Calculated properties

a Si dangling bond (backed by three Si) near the interface of SiO2 on Si(001), 0.7 Å into the Si from interface 2, total charge 0, reaction: Si• + H2 → Si-H + H by LC-ωPBE (remark: one path at one site in one model; the released atom ends up bonded, not free; an end point may not be fully relaxed; more than one step, with one saddle converged; the same calculation in HSE06 missed its lab check) → energy of the transition state relative to the neutral dangling bond alone and H2 in the gas 1.16 eV